DFT results

PBEsol gives monoclinic Ag2Al2SSe3 (C2) an isotropic aggregate VS of 1.897 km/s and a θD from the mean sound velocity of 222.7 K.
HSE06 predicts that monoclinic Ca2ZnAl6 (C2/m) has an enthalpy of formation of -0.20 eV/atom.
HISS predicts that tetragonal LiY2AuO2Te2 (P-4m2) (+1.6% uniaxial strain along [100]) has a computed bandgap energy of 1.65 eV.
HSE06 gives orthorhombic SrAuSi3 (Fmm2) a volume per atom of 19.4 Å³/atom.
HSE06 predicts that tetragonal La2Ru4ZnSn3 (P-4m2) (on the lattice of La2Ru4ZnGe3) has a computed bandgap energy of 0.00 eV.
PET-OMat-S (machine-learned potential) predicts that orthorhombic CdHg4Se3Te2 (Imm2) (+1.6% biaxial strain in the (001) plane, other dimensions held) (remark: without LO-TO splitting) has an ω_max(Γ) of 149 1/cm.
HSE06 gives monoclinic Cd4Hg2Se2TeS3 (C2) (at 2 GPa) a cell length a of 6.036 angstrom, a b lattice parameter of 17.99 angstrom, a unit-cell edge length c of 6.034 angstrom, a density of 6.248 g/cm3, an average nearest-neighbor distance of 2.569 angstrom and a shortest Cd–neighbor distance in the first coordination shell of 2.530 angstrom.
r2SCAN gives MoMnFeAl (P4mm) (+3.6% biaxial strain in the (100) plane, other dimensions held) an average nearest-neighbor distance of 2.558 angstrom, a shortest Al–neighbor distance in the first coordination shell of 2.599 angstrom and a maximum first-shell bond length around aluminum of 3.039 angstrom.